First-principles data

BMe3 adsorbed on Si(100)-(2×1), with one Cl on each dimer atom, undissociated, 0.85 molecules/nm² / r²SCAN+rVV10 / shortest nonbonded B···Cl distance between adsorbate B and surface Cl 3.37 angstrom